According to PBEsol, Si: silicon with 1 Cu and 2 H added, and 1 Si removed, in charge state −1, structure c61fef has an E − E_start of -1.97 eV.